Simulation summary

Task: estimate the HSE06 ΔSCF on r2SCAN+rVV10 geometries result for a surface Ge atom (bonded to 3 Ge, and to C of the adsorbate; level with the adsorbate-free surface's top heavy atom) beside the adsorbed product of the step Ge-H* + AlMe2(OiPr) → Ge-Me* + AlHMe(OiPr) on Ge(100)-(2×1) with two H atoms per dimer, one at each end (coverage 0.78 per nm²) (remark: a 3p hole stands in for the 3d one; the product may have lower forms).
Answer: Ge 3d5/2 core-level binding energy (CLBE, from the surface's pre-adsorption vacuum level, aligned to one measured peak) 33.84 eV and ΔBE(Ge 3d5/2) vs. the substrate peak 0.13 eV